{"compound": "supported Zn_4 cluster on bare TaC(100)", "system": "lowest flat-lying form", "method": "r²SCAN+rVV10", "minimum Zn-Zn interatomic distance in the cluster [Å]": 2.56, "shortest distance to a surface C atom [Å]": 2.10, "Σq_Bader over the cluster atoms [e]": 0.26, "Hirshfeld-partitioned net spin moment on the supported cluster [μB]": 0.0, "adhesion energy from a single-point free-cluster reference at the supported geometry (positive if bound) [eV]": 5.15}
{"compound": "GaAs(110) slab with a single H adsorbed on every top-layer As and a single OH on every top-layer Ga", "system": "band of the Mo-Cl stretch of Cl bonded to Mo (mixed with the skeletal bend at Mo bonded to Cl and three O; one mode per cell) at the reacting site after the step O-H* + MoO2Cl2 → O-MoO2Cl* + HCl, 1.4 nm² cell", "method": "rev-vdW-DF2", "remark": "the product may have lower forms", "mean bond length ⟨r⟩ of the stretching bonds [Å]": 2.268}
{"compound": "bare monoclinic ZrO2(-111)", "system": "reaction SiH2Cl2 → SiH2Cl* + Cl* (dissociative adsorption), 1.33 nm² cell", "method": "RPBE//r²SCAN+rVV10", "remark": "not checked against measurements", "binding energy of the reactant to the surface (negative if bound) [eV]": -0.01, "reaction energy ΔE (separated reactants → product) [eV]": -0.73, "reaction energy from the separated reactants to the product, at the best site found [eV]": -0.95}
{"compound": "aqueous conversion of [CrO3(C2H4O2)] (tetrahedral, singlet, ligand bound by 1 carboxyl O, protonated at carboxyl O) to [CrO2(C2H3O2)(OH)] (trigonal bipyramidal, singlet, ligand bound by 2 carboxyl O)", "system": "balanced by liquid water; ligand, in any protonation state: acetate", "method": "r²SCAN-D4/SMD//B3LYP-D4 with no outer waters", "remark": "not checked against measurements", "ΔG° at 25 °C [kJ mol⁻¹]": 1.0}
{"compound": "SiH4 on the Si-terminated RhSi(011) surface (MnP type, axes b < a < c) with a precoverage of 8.8 Cl per nm²", "system": "1.58 nm² cell", "method": "rev-vdW-DF2", "net Bader charge of the adsorbate [e]": 0.01, "work function shift upon adsorption [eV]": 0.02, "highest harmonic vibrational frequency of the adsorbate [1/cm]": 2188}
{"compound": "gaseous La(NH2)3", "system": "name: triamidolanthanum", "method": "binary-encounter-Bethe (BEB) theory on G0W0 levels//ωB97X-D3(BJ)", "remark": "not checked against measurements", "σ_ion (total, electron impact, 70 eV) [Å²]": 15.7, "σ_ion (total, electron impact, 100 eV) [Å²]": 15.1, "σ_ion (total, electron impact, 200 eV) [Å²]": 11.9, "σ_ion (total, electron impact, 500 eV) [Å²]": 6.90, "σ_ion (total, electron impact, 1000 eV) [Å²]": 4.16}
{"compound": "hydroxylated anatase TiO2(001) at a terminal OH coverage of 4.7 nm⁻²", "system": "surface Ti atom (bonded to 6 O; 1.4 Å below the adsorbate-free surface's top heavy atom; one of 2 alike) beside intact adsorbed butanal, coverage 0.78 per nm²", "method": "HSE06 ΔSCF on r²SCAN+rVV10 geometries", "remark": "the real surface's full reconstruction is left out; its calibration, in a metal, may not carry over; at best metastable, as a reacted form is lower; a bond of the surface opens; less sure for a transition metal in a compound", "Ti 2p3/2 BE (vs. E_vac of the adsorbate-free surface, one-point calibration to experiment) [eV]": 463.90}
{"compound": "H2* → 2 H* on CH2CHCH2-precovered Ir(211) (1.8 CH2CHCH2/nm²)", "system": "1.09 nm² cell", "method": "rev-vdW-DF2", "remark": "this method missed its lab check on clean surfaces' barriers; it may split as it lands; the saddle is mainly another motion than the bond's breaking", "transition-state energy relative to the adsorbed reactant [eV]": 0.21}
{"compound": "ZrSiO4", "space_group": "I41/amd", "system": "N on O's site next to a vacancy of O, charge +2, spin 1/2, about Cs symmetry, nucleus: N with 1 Si at 1.77 Å and 2 Zr at 2.23 to 2.28 Å, part of the defect and with the most spin", "method": "DD-PBE0 on HSE06 geometries", "isotropic part of the nitrogen-14 hyperfine tensor [MHz]": 25.6, "dipolar hyperfine coupling T of ¹⁴N (A∥ = A_iso + 2T) [MHz]": 39.4, "¹⁴N nuclear quadrupole coupling constant [MHz]": 5.30, "net spin within the atom's Voronoi cell [electrons]": 0.875}
{"compound": "alpha-quartz SiO2", "system": "Ga dopant on a Si site adjacent to a Sn dopant on a Si site, charge 0, spin 1/2, about C1 symmetry, nucleus: Sn with 4 O at 1.89 to 2.00 Å, part of the defect, 2.0 Å from the atom with the most spin", "method": "r²SCAN on HSE06 geometries", "remark": "the isotropic part lacks core polarization", "a_iso(¹¹⁹Sn) [MHz]": 363, "anisotropic ¹¹⁹Sn hyperfine coupling constant b (A∥ = a + 2b) [MHz]": 10.5}
{"compound": "PtAl2", "space_group": "Fm-3m, no. 225", "system": "Cr dopant on an Al site, rich limits set by the pure elements or spontaneous vacancies, ignoring other compounds", "method": "r2SCAN", "remark": "not checked against measurements", "solution energy of Cr under Pt-rich conditions, relative to bulk Cr [eV]": 0.07, "solution energy of Cr under Al-rich conditions, relative to bulk Cr [eV]": 1.52}
{"compound": "hydroxylated m-HfO2(-111) slab with 2.3 singly coordinated and 2.3 bridge-bonded OH groups per nm² of surface", "system": "O atom (bonded to C, and to Hf of the surface; accepting an H bond from O) of intact adsorbed 2,2,6,6-tetramethyl-3,5-heptanedione (enol), coverage 0.57 per nm²", "method": "r²SCAN on r²SCAN+rVV10 geometries", "remark": "at best metastable, as a reacted form is lower", "ground-state QTAIM charge of O [e]": -1.24, "atoms-in-molecules (AIM) charge on O with the core vacancy present and its charge counted [e]": -0.75, "Bader electrons gained by the adsorbate upon core-hole creation (overestimates the charge transfer)": 0.14}
{"compound": "Ta", "space_group": "Im-3m, no. 229", "system": "F atoms randomly occupying interstitial sites, 3.0 per 100 lattice sites", "method": "PBEsol", "typical nearest-neighbor distance d(F–F) [Å]": 4.12, "typical separation of F from its nearest Ta neighbour [Å]": 2.06, "typical nearest-neighbor distance d(Ta–Ta) [Å]": 2.79}
{"compound": "intermediate of the gas-phase reaction CoCp2 + Si(OCH3)(OSiH3)3 → Co(CH3O)Cp + Si(OSiH3)3(cyclo[CHCHCHCHCH])", "system": "doublet, with both the old and the new bonds; second reactant: a molecular model of a methoxy group; surface modeled: silica", "method": "PBE0-D3(BJ)//ωB97X-D3(BJ)", "remark": "not checked against measurements", "ΔH(298 K) relative to separated reactants [kJ mol⁻¹]": 122.0}
{"compound": "α-Al2O3", "system": "S dopant on an O site, charge +1, spin 1/2, about C2 symmetry, nucleus: O with 4 Al at 1.84 to 2.06 Å, 2.74 Å from the atom with the most spin, mean of 2 alike", "method": "PBEsol on HSE06 geometries", "remark": "this charge is never the stable one", "isotropic part of the ¹⁷O hyperfine tensor [MHz]": -2.50, "anisotropic part b of the ¹⁷O hyperfine interaction (A∥ = a_iso + 2b) [MHz]": -2.65, "¹⁷O NQCC [MHz]": 2.31, "net spin within the atom's Voronoi cell [electrons]": 0.015}
{"compound": "wurtzite GaN", "space_group": "P63mc", "system": "interstitial Al, charge +1, no free-carrier scattering, 1e20 defects/cm³, averaged over directions", "method": "PBEsol (partly with r²SCAN force constants) + T-matrix and Boltzmann transport", "remark": "the same calculation in r2SCAN missed its lab check on dopants that give free carriers; the defect's scattering is probably a little low; rough, as an atom is too loosely held to be harmonic", "lattice thermal conductivity κL at 200 K [W/mK]": 113, "lattice thermal conductivity κL at 400 K [W/mK]": 66.7, "lattice thermal conductivity κL at 600 K [W/mK]": 49.9}